Computed values

[vdW-DF] CsBaIrH6 (F-43m, No. 216), (110) facet, 11.7 Å film: theoretical minimum direct energy gap = 2.706 eV
[PBEsol] La6IrTe2 (P31m, No. 157), neutral Te vacancy, 27-atom cell, from the pure elements: ΔE_f = 4.34 eV